DFT results

When Nb2WVC4 in Cm is calculated with GGA-PBEsol, the ρ(300 K) is 68 μΩ-cm.